Simulation summary

Compound; Case; Theory; Largest change in C-H bond length on adsorption [Å]
Hf(NEtMe)4 adsorbed on bare monoclinic ZrO2(-111); 0.75 intact molecules per nm²; r2SCAN+rVV10; 0.015